## Nb₃Re₃Si₂B (Fmmm)
DFT-r2SCAN results
crystallographic density D_x: 11.95 g/cc
formation energy ΔE_cp relative to the most competing phases: 251 meV/atom
cohesion energy: 6.76 eV/atom
N(E_F): 0.56 per eV per atom

## K2PdH2 (Fdd2)
DFT-r2SCAN results
crystallographic density D_x: 2.59 g/cc
cohesion energy: 2.37 eV/atom